Calculated properties

- gaseous SiH2(NEt2)2, name: bis(diethylamino)silane (BDEAS): ωB97M-V without VV10//ωB97X-D3(BJ) permanent dipole moment 1.07 D
- an adatom of Li on free-standing monolayer 2H-WS2: HSE06 (remark: depends on the cell's size; not checked against measurements) binding energy of the free neutral atom to the sheet (positive if bound) 1.31 eV
- isolated Rh⁰–Ta⁰ atom pair, lowest electronic state found, relative to the separate atoms: scalar-relativistic ωB97M-V (remark: not checked against measurements; lacks spin-orbit coupling, which matters here) pair potential V(r) at r = 1.8 Å -1.584 eV, pair potential V(r) at r = 2 Å -3.333 eV
- amorphous Al2O3 with 7.2 OH per nm², reaction C6H6N* + H2 → aniline + H* at a full inhibitor layer of aniline (bound by aniline + OH* → C6H6N* + H2O; 4.5 per nm²), 1.11 nm² cell, gas at 10 Pa: transition-state theory on ωB97M-V//r²SCAN+rVV10 (remark: r2SCAN+rVV10 missed its lab check on layers' densities and losses; one patch of a glass that a learned potential made; the slab has a lower form) Ea(from adsorbed state, 250 °C) in the Arrhenius rate law 1.90 eV, log10(k/s⁻¹) from the adsorbed state at 250 °C -6.5, log10 of the rate constant of the reverse reaction in s⁻¹ at 250 °C 5.9, log10 of the desorption rate constant of the gaseous product in s⁻¹ at 250 °C 13.0, log10 of the reaction probability per surface collision at 250 °C -20.5
- perovskite cell of 8 SrTiO3 units with 4 of its strontium atoms replaced by calcium, one quasi-random cell, (001) film at -3% biaxial strain, space group P42mc, pseudocubic axes a ≤ b: LDA (remark: the same calculation in r2SCAN+rVV10 missed its lab check; the perovskite cell's tilts and polarity may come from its cation order; for one orientation of the dopants; the cell is polar, so this may be a frozen ferroelectric's response; r2SCAN+rVV10 missed a lab check of how strain shifts anatase's soft mode; omits the quantum motion that keeps real SrTiO3 non-polar) soft-mode wavenumber along a 92 cm-1, frequency of the soft mode polarized along b 92 cm-1, c-axis soft-mode frequency 60 cm-1, soft-mode dielectric strength normalised to the sum over all polar phonons (E ∥ a) 0.19, relative contribution of the soft mode to the lattice dielectric constant along b 0.19, soft-mode fraction of the ionic dielectric constant along c 0.51
- perovskite cell of 8 CaTiO3 units with 6 of its titanium atoms replaced by tin, one quasi-random cell, stress-free, space group P21, pseudocubic axes a ≤ b ≤ c: r²SCAN+rVV10 (remark: not checked against measurements) unit-cell dimension a 3.912 Å, lattice parameter b 3.914 Å, lattice parameter c 3.916 Å, V_cell/Z 59.92 Å³, ⟨B–X–B⟩ angle (B = octahedral cation, X = bridging anion) 147.9 deg, maximum angular distortion of the unit cell from 90° 1.6 deg
- the reaction H2O* → OH* + H* on Mo(321): r²SCAN+rVV10//rev-vdW-DF2 (remark: the same calculation in rev-vdW-DF2 missed its lab check) forward barrier Ea,fwd, referenced to the adsorbed reactant 0.39 eV, TS energy vs. gas-phase reactant -0.58 eV
- hydroxylated α-cristobalite SiO2(101) (single silanols, 4.9 OH/nm²), band of the Si-O stretch of OH bonded to Si (mixed with the bend of OH bonded to Si; motion of the slab's own bonds; the lower in wavenumber of 2 such; one mode per cell) at the reacting site after the step O-H* + MoOCl4 → O-MoOCl3* + HCl, 1.6 nm² cell: r²SCAN+rVV10 (remark: such values missed their lab check in r2SCAN+rVV10; the product may have lower forms; less sure, as it couples to atoms that were held) harmonic frequency ω 880 cm-1
- single In atom on freestanding monolayer 1H-MoTe2 with an O_Te substitutional defect in the upper face: r²SCAN+rVV10 (remark: not checked against measurements) crossing barrier from the upper face to the lower face, with the landed adatom as initial state 3.42 eV, activation energy for passing through the sheet from below, starting from the landing site 2.82 eV
- single Ta adatom on suspended monolayer 1H (trigonal prismatic) MoS2 with one Mo site occupied by Re: RPBE on r²SCAN+rVV10 geometries (remark: the same calculation in r2SCAN+rVV10 missed its lab check; a lower state that displaces an atom of the sheet isn't counted) E_sheet + E_free atom − E_sheet+atom at the most stable site 5.13 eV, energy at the global minimum site vs. adatom on the pristine sheet -2.82 eV
- polar orthorhombic (Pca21) ZrO2 with Ge on 6.25% of the cation sites, (001) film at -2% biaxial strain, one quasi-random Zr30Ge2O64 cell: r²SCAN+rVV10 (remark: not checked against measurements) one third of the trace of the static dielectric tensor at fixed strain 24.5, static dielectric constant normal to the film at fixed strain 29.4, direction-averaged optical permittivity 5.01, low-frequency dielectric constant along [100], the long axis, at constant strain 19.4, εb at fixed strain (static) 24.7, clamped static relative permittivity along the polar axis c 29.4
- a free-standing (0001) film of 6 cation layers cut from wurtzite (P63mc) GaN, 2×2 cell, with 3 × (F⁻ added on the positive face and H⁺ added on the negative face) per 35 Å² cell: r²SCAN on r²SCAN+rVV10 geometries (remark: not checked against measurements; sensitive to the arrangement of H) vacuum level on the side the polarization points toward minus that on the opposite side 3.39 eV
- wurtzite-structure AlN containing 8.33 at.% calcium and 8.33 at.% titanium relative to total cations, (0001) film at -3% biaxial strain, one quasi-random Al40Ca4Ti4N48 cell: r2SCAN (remark: not checked against measurements) c-axis longitudinal speed of sound under open-circuit conditions 10.54 km/s
- amorphous Si3N4 with surface densities of 4.3 NH2 and 4.3 NH per nm², (cyclopentadienyl)tris(dimethylamido)hafnium adsorbed on a full inhibitor layer of benzenethiol (bound by PhSH + NH2* → C6H5S* + NH3; 3.4 per nm²), less one molecule per cell,, 1.16 nm² cell: transition-state theory on HSE06-D3(BJ)//r²SCAN+rVV10 (remark: not checked against measurements; one patch of a glass that a learned potential made; the slab has a lower form; with estimated vibrations) Arrhenius activation energy for molecular desorption (250 °C) 0.80 eV, log10(k_des/s⁻¹) for molecular desorption at 150 °C 9.5, log10(k_des/s⁻¹) for molecular desorption at 250 °C 11.4, log10(k_des/s⁻¹) for molecular desorption at 350 °C 12.6
- dissociation of adsorbed BH2F into adsorbed BHF and H on W(110): r²SCAN+rVV10//rev-vdW-DF2 (remark: the same calculation in rev-vdW-DF2 missed its lab check) forward barrier Ea,fwd, referenced to the adsorbed reactant 0.01 eV, TS energy vs. gas-phase reactant -2.52 eV
- H-terminated Ge(001)-(2×1) under −3.0% in-plane strain, reaction H* + H* → H2(g) (recombinative desorption) at the two atoms of one dimer (Ge-H and Ge-H), 2.41 nm² cell: HSE06-D3(BJ)//r²SCAN+rVV10 (remark: not checked against measurements) energy change of reaction, final state = separated products 1.39 eV, energy change of reaction up to the adsorbed products 1.29 eV, E_des (product) 0.10 eV
- Co ad-cluster of 2 atoms on Rh(111), lowest form found, unreacted with the surface: r²SCAN+rVV10 (remark: this method missed its lab check; the slab's magnetism may be an artefact) Eb = [n E_adatom/slab − E_cluster/slab − (n − 1) E_slab]/n 0.13 eV, adatom detachment energy (one atom, final state an isolated adatom) 0.27 eV, cohesive energy per atom of the adsorbed cluster, including its bonding to the surface, vs. free atoms (positive = bound) 3.95 eV
- nitrogen-on-oxygen substitutional defect in In2O3 (amorphous), at an O site originally bonded to In at 2.12 Å, In at 2.15 Å, In at 2.17 Å, In at 2.47 Å: r2SCAN (remark: a learned potential made the glass; not checked against measurements, and a related check on crystals missed; the RPA puts such levels lower in energy; one site in one model; includes a lasting rearrangement of the glass) trap depth Ec − Et (+/-) 0.00 eV
- ferroelectric orthorhombic ZrO2, point defect Cu(i): HSE06 minimum Cu–O interatomic distance in charge state +3 1.79 Å, minimum Cu–O interatomic distance in charge state +2 1.85 Å, minimum Cu–O interatomic distance in charge state +1 1.88 Å, minimum Cu–O interatomic distance in charge state -1 2.01 Å
- amorphous InGaZnO_x (In/Ga/Zn molar ratio 3/1/2), O atom (bonded to 2 In and 1 Zn; 3.42 Å from the defect) at interstitial H (charge +1; as a hydroxyl; nearest metals In at 2.5 Å, Zn at 2.5 Å, Zn at 2.5 Å, Ga at 2.7 Å and Ga at 3.0 Å): r2SCAN (remark: not checked against measurements; a learned potential made the glass; without the cell's charged background, about 0.2 eV higher per unit of positive charge; with the core hole its sign may differ) ΔEB(O 1s, initial state) with respect to the pristine-film O average 0.10 eV, O 1s binding energy shift in the initial-state approximation, relative to the same atom without the defect 0.06 eV
- otherwise clean Si(001)-2×1, reaction PCl2* → PCl* + Cl* (decomposition of an adsorbed fragment; the group's Cl moves to a surface Si atom that is two bonds from its site, and its P atom bonds to a surface Si atom that is two bonds from its site) at the two atoms of one dimer (Si-PCl2 and Si-Cl), 2.36 nm² cell: r²SCAN+rVV10 (remark: not checked against measurements; a bare dimer is flat rather than buckled in some state) E_rxn -1.03 eV, reaction energy into the product at the optimal site identified -1.33 eV
- H_O (one H on an O site) in amorphous In-Ga-Zn oxide with In:Ga:Zn = 2:1:1: HSE06 (remark: a learned potential made the glass; not checked against measurements) site-to-site standard deviation of the H incorporation energy into the vacancy from H2 gas, per H, q = 0 (empty) and q = +1 (filled), EF at the CBM 0.33 eV, site-to-site standard deviation of the H incorporation energy into the vacancy from H2 gas, per H, q = +2 (empty) and q = +1 (filled), EF at the CBM 0.39 eV
- the gas-phase reaction BMe2(iPr) → BMe2 + iPr: a collision-limit estimate on ωB97M(2)//PBE0-D3(BJ) (remark: not checked against measurements) upper-limit estimate of log10(k∞ / s⁻¹) at T = 200 °C -25.0, upper-limit estimate of log10(k∞ / s⁻¹) at T = 300 °C -17.1, upper-limit estimate of log10(k∞ / s⁻¹) at T = 400 °C -11.6
- low-density a-InGaZnO4 model with ρ = 4.75 g·cm⁻³, O atom (neighbours In at 2.07 Å (which has 5 O), In at 2.15 Å (6 O), In at 2.17 Å (4 O), In at 2.27 Å (6 O); 2.79 Å from the defect) at an O vacancy (charge +1; the missing O was bonded to 3 In; nearest metals In at 2.0 Å, In at 2.2 Å, In at 2.3 Å, Ga at 3.3 Å and Ga at 3.7 Å): LAK on r²SCAN geometries (remark: not checked against measurements; a learned potential made the glass; this form is never the stable one in HSE06) ¹⁷O a_iso -82.0 MHz, principal value of A(¹⁷O) with the smallest magnitude -68.0 MHz, principal ¹⁷O hyperfine coupling constant of intermediate magnitude -68.0 MHz, ¹⁷O hyperfine coupling Azz (largest-magnitude principal value) -111 MHz
- β-SiC, point defect Ta(i), charge +3, no free-carrier scattering, 1e20 defects/cm³: HSE06 (partly with r²SCAN force constants) + T-matrix and Boltzmann transport (remark: the same calculation in r2SCAN missed its lab check on dopants that give free carriers; the defect's scattering is probably a little low; may not be converged in the phonon mesh; from a small supercell, whose images affect the defect strongly; rough, as a distortion around the defect is nearly unstable) κL (300 K, massless defect, IFC perturbation only) 183 W m⁻¹ K⁻¹
- an isolated pair of neutral Be and Y atoms, lowest electronic state found, relative to the separate atoms: scalar-relativistic ωB97M-V (remark: not checked against measurements) pair potential V(r) at r = 0.1 Å 10732.3 eV, pair potential V(r) at r = 0.125 Å 7412.6 eV, pair potential V(r) at r = 0.15 Å 5356.0 eV, pair potential V(r) at r = 0.2 Å 3102.1 eV, pair potential V(r) at r = 0.25 Å 2003.7 eV, pair potential V(r) at r = 0.3 Å 1385.4 eV
- Al2SiO5 glass, reaction Si-O + NH3 → Si-NH2 + H-O of one molecule with one Si-O bond, at one 1.57 Å bond picked as typical, with the attacked Si bonded to 4 O, and the leaving O to 1 Si and 1 Al at an angle of 162° to the bond: transition-state theory on r²SCAN+rVV10 (remark: not checked against measurements; a learned potential made the glass; other bonds change too; includes the molecule's move from another atom, where it may react more easily; the attacked bond doesn't fully break; no tunnelling or back reaction) log10 of the frequency factor in s⁻¹ at 25 °C, zero-point term included 14.2, log10 of the frequency factor in s⁻¹ at 400 °C, zero-point term included 13.4, log10 of the frequency factor in s⁻¹ at 900 °C, zero-point term included 13.1
- w-AlN:Gd with Gd at 33.3% of cation sites, (0001) film at +2% biaxial strain, one quasi-random Al32Gd16N48 cell, single domain: LDA (remark: not checked against measurements) elastic stiffness coefficient c11 (Voigt notation) 233 GPa, elastic stiffness coefficient c12 (Voigt notation) 120 GPa, elastic stiffness coefficient c13 (Voigt notation) 116 GPa, elastic stiffness coefficient c33 (Voigt notation) 212 GPa, elastic stiffness coefficient c44 (Voigt notation) 79 GPa
- gaseous As(CF3)3⁻, doublet, anion of: tris(trifluoromethyl)arsine: ωB97X-D3(BJ) Hirshfeld charge on As -0.07 e, least positive Hirshfeld charge on one trifluoromethyl ligand -0.34 e, most positive Hirshfeld charge on one trifluoromethyl ligand -0.24 e, Hirshfeld spin population ρ_spin(As) 0.53, lowest Hirshfeld spin population on one trifluoromethyl ligand 0.03, highest Hirshfeld spin population on one trifluoromethyl ligand 0.22
- Cu(111) (clean surface), tetrakis(dimethylamido)hafnium adsorbed on a full inhibitor layer of CF3COOH (bound by CF3COOH → C2O2F3* + ½ H2; 6.1 per nm²), less one molecule per cell,, 1.48 nm² cell: r²SCAN+rVV10 (remark: not checked against measurements) E_ads of the molecule (negative = bound) -1.19 eV
- tetragonal WSi2 in I4/mmm, #139, magnesium diffusion via vacancies, on Si's site, paired with a vacancy of Si: r2SCAN Bader charge on Mg at the saddle point 1.58 e, transition-state magnesium magnetic moment 0.0 μ_B, saddle-point relaxation volume 4.5 Å³, minimum Mg-Si distance at the transition state 2.57 Å, minimum Mg-W distance at the transition state 2.68 Å
- Si-doped wurtzite AlN with Si on 12.5% of cation sites and charge-compensating vacancies on 4.17% of cation sites, stress-free, one quasi-random Al40Si6N48 cell, lowest unconstrained path found for polarization reversal in 48 formula units: HSE06 on r²SCAN+rVV10 geometries (remark: not checked against measurements) activation barrier for ferroelectric switching 80.2 meV per formula unit